[ωB97M-V/SMD//B3LYP-D4] the aqueous cleavage of the Si-O bond of Si(OSi(OH)3)(OH)2-OSi(OH)3 (a cluster model of SiO2) by HF, 3 further explicit waters, etchant at 1 mol/L, associative path (remark: this method missed its lab check): gas-phase electronic component of the free-energy barrier at 25 °C = -23.9 kJ/mol, solvation part of ΔG_act (continuum model, T = 25 °C) = -4.1 kJ/mol, ΔZPVE term in ΔG‡ (25 °C) = 17.1 kJ/mol, finite-temperature enthalpy correction to the Gibbs free energy barrier (without ZPVE) at 25 °C = -5.6 kJ/mol, entropic contribution (−TΔS‡) to the Gibbs free energy of activation at 25 °C = 65.8 kJ/mol
[ωB97M-V/SMD//B3LYP-D4] Ge-Ge bond cleavage by F⁻ in the germanium cluster model GeF3-GeH3 in water, 3 further explicit waters, etchant at 1 mol/L, associative path (remark: this method missed its lab check; ωB97M-V's barriers for Ge and SiGe are far above those from measured etch rates): gas-phase electronic component of the free-energy barrier at 25 °C = 197.6 kJ/mol, solvation part of ΔG_act (continuum model, T = 25 °C) = -47.2 kJ/mol, ΔZPVE term in ΔG‡ (25 °C) = -8.4 kJ/mol, finite-temperature enthalpy correction to the Gibbs free energy barrier (without ZPVE) at 25 °C = -5.1 kJ/mol, entropic contribution (−TΔS‡) to the Gibbs free energy of activation at 25 °C = 8.2 kJ/mol
[ωB97M-V/SMD//B3LYP-D4] Si-Ge bond oxidation by H2O2(aq) (SiGe under native oxide, cluster model Si(OSiH3)3-GeH3), 3 further explicit waters, etchant at 1 mol/L, multistep oxidation (remark: this method missed its lab check; ωB97M-V's barriers for Ge and SiGe are far above those from measured etch rates): gas-phase electronic component of the free-energy barrier at 25 °C = 37.3 kJ/mol, solvation part of ΔG_act (continuum model, T = 25 °C) = 12.6 kJ/mol, ΔZPVE term in ΔG‡ (25 °C) = -4.5 kJ/mol, finite-temperature enthalpy correction to the Gibbs free energy barrier (without ZPVE) at 25 °C = -2.5 kJ/mol, entropic contribution (−TΔS‡) to the Gibbs free energy of activation at 25 °C = 64.6 kJ/mol
[ωB97M-V/SMD//B3LYP-D4] the aqueous cleavage of the Si-Ge bond of Si(GeH3)2(OH)-GeH3 (a cluster model of SiGe) by HF, 3 further explicit waters, etchant at 1 mol/L, associative path (remark: this method missed its lab check; ωB97M-V's barriers for Ge and SiGe are far above those from measured etch rates): gas-phase electronic component of the free-energy barrier at 25 °C = 60.1 kJ/mol, solvation part of ΔG_act (continuum model, T = 25 °C) = -45.4 kJ/mol, ΔZPVE term in ΔG‡ (25 °C) = 5.1 kJ/mol, finite-temperature enthalpy correction to the Gibbs free energy barrier (without ZPVE) at 25 °C = -0.1 kJ/mol, entropic contribution (−TΔS‡) to the Gibbs free energy of activation at 25 °C = 52.1 kJ/mol
[ωB97M-V/SMD//B3LYP-D4] acid-mediated hydrolysis of the boron–fluorine bond of the [B(OH)F2–F]⁻ ion by H3O⁺ in aqueous medium, 3 further explicit waters, etchant at 1 mol/L, dissociative path (remark: this method missed its lab check; rough, as its top isn't a saddle): gas-phase electronic component of the free-energy barrier at 25 °C = -458.1 kJ/mol, solvation part of ΔG_act (continuum model, T = 25 °C) = 478.1 kJ/mol, ΔZPVE term in ΔG‡ (25 °C) = 3.0 kJ/mol, finite-temperature enthalpy correction to the Gibbs free energy barrier (without ZPVE) at 25 °C = -0.4 kJ/mol, entropic contribution (−TΔS‡) to the Gibbs free energy of activation at 25 °C = 50.2 kJ/mol
[ωB97M-V/SMD//B3LYP-D4] rupture of the Si–N linkage of Si(NH2)2(OH)–NH2 (a molecular model of silicon nitride) on reaction with the F⁻ ion in water, 3 further explicit waters, etchant at 1 mol/L, associative path (remark: this method missed its lab check; ωB97M-V's Si-N barriers are far below those from measured etch rates): gas-phase electronic component of the free-energy barrier at 25 °C = -69.5 kJ/mol, solvation part of ΔG_act (continuum model, T = 25 °C) = 54.3 kJ/mol, ΔZPVE term in ΔG‡ (25 °C) = 16.1 kJ/mol, finite-temperature enthalpy correction to the Gibbs free energy barrier (without ZPVE) at 25 °C = -5.6 kJ/mol, entropic contribution (−TΔS‡) to the Gibbs free energy of activation at 25 °C = 64.3 kJ/mol
[ωB97M-V/SMD//B3LYP-D4] aqueous-phase peracetic acid oxidation of the Ge-Si bond in a Ge(GeH3)2(OH)-SiH3 cluster representing SiGe, 3 further explicit waters, etchant at 1 mol/L, multistep oxidation (remark: this method missed its lab check; the vibrations don't confirm a saddle; ωB97M-V's barriers for Ge and SiGe are far above those from measured etch rates): gas-phase electronic component of the free-energy barrier at 25 °C = -0.8 kJ/mol, solvation part of ΔG_act (continuum model, T = 25 °C) = 7.7 kJ/mol, ΔZPVE term in ΔG‡ (25 °C) = 6.5 kJ/mol, finite-temperature enthalpy correction to the Gibbs free energy barrier (without ZPVE) at 25 °C = -2.4 kJ/mol, entropic contribution (−TΔS‡) to the Gibbs free energy of activation at 25 °C = 61.3 kJ/mol
[ωB97M-V/SMD//B3LYP-D4] oxidative attack of aqueous HO2⁻ on the Si–Ge bond of the SiH2(OH)–Ge(SiH3)3 cluster model of SiGe, 3 further explicit waters, etchant at 1 mol/L, multistep oxidation (remark: this method missed its lab check; ωB97M-V's barriers for Ge and SiGe are far above those from measured etch rates): gas-phase electronic component of the free-energy barrier at 25 °C = 24.1 kJ/mol, solvation part of ΔG_act (continuum model, T = 25 °C) = 6.6 kJ/mol, ΔZPVE term in ΔG‡ (25 °C) = -1.3 kJ/mol, finite-temperature enthalpy correction to the Gibbs free energy barrier (without ZPVE) at 25 °C = -1.7 kJ/mol, entropic contribution (−TΔS‡) to the Gibbs free energy of activation at 25 °C = 3.5 kJ/mol